DFT results

bixbyite indium oxide, Co_In center, In site with S6 point symmetry, q = +1, N_unpaired = 1
functional: PBEsol
d(Co–O) for the 6 closest O atoms: 1.94 Å